First-principles data

r2SCAN meta-GGA run on tetragonal intermetallic VRuAu (P4/nmm, #129) finished: electric field gradient (EFG) V_zz at vanadium nuclei = 2.39 ×10²¹ V/m², vanadium electric field gradient (EFG) asymmetry parameter = 0.00, V NQCC (absolute value) = 3.01 MHz, highest pure quadrupole resonance frequency of vanadium = 0.644 MHz, electric field gradient (EFG) V_zz at ruthenium nuclei = 2.69 ×10²¹ V/m², ruthenium electric field gradient (EFG) asymmetry parameter = 0.00
r²SCAN+rVV10 run on K6OTe2 (P-3m1) finished: electric field gradient (EFG) V_zz at potassium nuclei = -3.74 ×10²¹ V/m², potassium electric field gradient (EFG) asymmetry parameter = 0.44, K NQCC (absolute value) = 5.46 MHz, highest pure quadrupole resonance frequency of potassium = 2.82 MHz, electric field gradient (EFG) V_zz at oxygen nuclei = 3.26 ×10²¹ V/m², oxygen electric field gradient (EFG) asymmetry parameter = 0.00
r2SCAN meta-GGA run on trigonal intermetallic Zr3NbAl2 (P-3m1, #164) finished: electric field gradient (EFG) V_zz at niobium nuclei = 5.57 ×10²¹ V/m², niobium electric field gradient (EFG) asymmetry parameter = 0.00, Nb NQCC (absolute value) = 43.1 MHz, highest pure quadrupole resonance frequency of niobium = 7.19 MHz, electric field gradient (EFG) V_zz at aluminum nuclei = 0.45 ×10²¹ V/m², aluminum electric field gradient (EFG) asymmetry parameter = 0.00
r²SCAN+rVV10 run on RbGeTaSe5 (P-1) finished: electric field gradient (EFG) V_zz at rubidium nuclei = 2.54 ×10²¹ V/m², rubidium electric field gradient (EFG) asymmetry parameter = 0.16, Rb NQCC (absolute value) = 8.19 MHz, highest pure quadrupole resonance frequency of rubidium = 4.11 MHz, electric field gradient (EFG) V_zz at germanium nuclei = 4.06 ×10²¹ V/m², germanium electric field gradient (EFG) asymmetry parameter = 0.69
r2SCAN meta-GGA run on triclinic Ag6ZnSb (silver zinc antimonide) (P-1, #2) finished: electric field gradient (EFG) V_zz at zinc nuclei = 6.58 ×10²¹ V/m², zinc electric field gradient (EFG) asymmetry parameter = 0.50, Zn NQCC (absolute value) = 19.4 MHz, highest pure quadrupole resonance frequency of zinc = 5.57 MHz, electric field gradient (EFG) V_zz at antimony nuclei = 8.60 ×10²¹ V/m², antimony electric field gradient (EFG) asymmetry parameter = 0.28
r²SCAN+rVV10 run on NaScSn2Cl8 (P2/m) finished: electric field gradient (EFG) V_zz at sodium nuclei = 0.71 ×10²¹ V/m², sodium electric field gradient (EFG) asymmetry parameter = 0.67, Na NQCC (absolute value) = 1.78 MHz, highest pure quadrupole resonance frequency of sodium = 0.953 MHz, electric field gradient (EFG) V_zz at scandium nuclei = -1.29 ×10²¹ V/m², scandium electric field gradient (EFG) asymmetry parameter = 0.44
r2SCAN meta-GGA run on cubic Sc4P3S (Pm-3m, #221) finished: electric field gradient (EFG) V_zz at phosphorus nuclei = -0.37 ×10²¹ V/m², phosphorus electric field gradient (EFG) asymmetry parameter = 0.00, electric field gradient (EFG) V_zz at sulfur nuclei = 0.00 ×10²¹ V/m²
r2SCAN meta-GGA run on YScSn (P4/nmm) finished: electric field gradient (EFG) V_zz at tin nuclei = 2.49 ×10²¹ V/m², tin electric field gradient (EFG) asymmetry parameter = 0.00
r²SCAN+rVV10 run on monoclinic C9H15NO (P21, #4) finished: electric field gradient (EFG) V_zz at oxygen nuclei = -13.6 ×10²¹ V/m², oxygen electric field gradient (EFG) asymmetry parameter = 0.41, O NQCC (absolute value) = 8.43 MHz, highest pure quadrupole resonance frequency of oxygen = 2.45 MHz, electric field gradient (EFG) V_zz at nitrogen nuclei = -6.85 ×10²¹ V/m², nitrogen electric field gradient (EFG) asymmetry parameter = 0.27
r2SCAN meta-GGA run on orthorhombic intermetallic MoNi2Pt (Pnma, #62) finished: electric field gradient (EFG) V_zz at molybdenum nuclei = 2.31 ×10²¹ V/m², molybdenum electric field gradient (EFG) asymmetry parameter = 0.42, Mo NQCC (absolute value) = 1.23 MHz, highest pure quadrupole resonance frequency of molybdenum = 0.358 MHz
r2SCAN meta-GGA run on Rh3Sb (Pm-3m) finished: electric field gradient (EFG) V_zz at rhodium nuclei = -4.95 ×10²¹ V/m², rhodium electric field gradient (EFG) asymmetry parameter = 0.00, electric field gradient (EFG) V_zz at antimony nuclei = 0.00 ×10²¹ V/m²
r2SCAN meta-GGA run on Hf2BTe (R-3m) finished: electric field gradient (EFG) V_zz at hafnium nuclei = 5.95 ×10²¹ V/m², hafnium electric field gradient (EFG) asymmetry parameter = 0.00, Hf NQCC (absolute value) = 485 MHz, highest pure quadrupole resonance frequency of hafnium = 104 MHz, electric field gradient (EFG) V_zz at boron nuclei = 0.10 ×10²¹ V/m², boron electric field gradient (EFG) asymmetry parameter = 0.00
r2SCAN meta-GGA run on tetragonal intermetallic Ta2WRh (P4/mmm, #123) finished: electric field gradient (EFG) V_zz at tantalum nuclei = -12.1 ×10²¹ V/m², tantalum electric field gradient (EFG) asymmetry parameter = 0.86, Ta NQCC (absolute value) = 931 MHz, highest pure quadrupole resonance frequency of tantalum = 184 MHz, electric field gradient (EFG) V_zz at tungsten nuclei = -19.9 ×10²¹ V/m², tungsten electric field gradient (EFG) asymmetry parameter = 0.00
r²SCAN+rVV10 run on K2CaMgSb2 (P-4m2) finished: electric field gradient (EFG) V_zz at potassium nuclei = -0.32 ×10²¹ V/m², potassium electric field gradient (EFG) asymmetry parameter = 0.13, K NQCC (absolute value) = 0.472 MHz, highest pure quadrupole resonance frequency of potassium = 0.237 MHz, electric field gradient (EFG) V_zz at calcium nuclei = 0.50 ×10²¹ V/m², calcium electric field gradient (EFG) asymmetry parameter = 0.00
r2SCAN meta-GGA run on tetragonal intermetallic SrZn2GaSn (I4mm, #107) finished: electric field gradient (EFG) V_zz at tin nuclei = 2.12 ×10²¹ V/m², tin electric field gradient (EFG) asymmetry parameter = 0.00
r2SCAN meta-GGA run on BaIrSnGe (P4/nmm) finished: electric field gradient (EFG) V_zz at barium nuclei = -12.1 ×10²¹ V/m², barium electric field gradient (EFG) asymmetry parameter = 0.00, Ba NQCC (absolute value) = 69.2 MHz, highest pure quadrupole resonance frequency of barium = 34.6 MHz, electric field gradient (EFG) V_zz at tin nuclei = -12.4 ×10²¹ V/m², tin electric field gradient (EFG) asymmetry parameter = 0.00